DFT results

monoclinic Pt₂Ag₂Au₃ (space group C2/m) was studied in r2SCAN, where its nearest neighbours (Ag–Ag) equals 2.81 Å and its nearest neighbours (Pt–Au) equals 2.81 Å.
hexagonal Y₃Mg₃PdCuAu (space group P-6) was studied in r2SCAN, where its states at the Fermi level per eV per atom of its element (Y 4d) equals 1.23, its states at the Fermi level per eV per atom of its element (Pd 4d) equals 0.12, its states at the Fermi level per eV per atom of its element (Cu 3d) equals 0.082 and its states at the Fermi level per eV per atom of its element (Au 5d) equals 0.067.